DFT results

According to PBEsol+DMFT, Fe4Pt3Ni7 (P4/mmm) has a largest lasting moment of a d shell in the paramagnet of 2.413 μB and a largest instantaneous moment of a d shell of 2.700 μB.
At the HSE06 hybrid DFT level, a neutral Cu-on-Sn antisite (site 1 of 2) in CuGaSn3O8 (Cm) (26-atom cell) (remark: doubtful: the run may have ended in a false, metastable or unconverged electronic or spin state) shows a density of states within about 0.4 eV of the Fermi level of 0.198 states/eV per atom.
According to DFT (PBEsol), a neutral nitrogen-on-sulfur antisite defect (N_S) in Sc2NS (P6_3/mmc) (periodic cell with 32 atoms) has a density of states within about 0.4 eV of the Fermi level of 0.338 states/eV per atom.
According to PBEsol+DMFT, gold at the iron position (Au_Fe) (site 2 of 3) in Fe7Ni (I4/mmm) (1-in-28 replacement) has a largest lasting moment of a d shell in the paramagnet of 1.979 μB and a largest instantaneous moment of a d shell of 2.451 μB.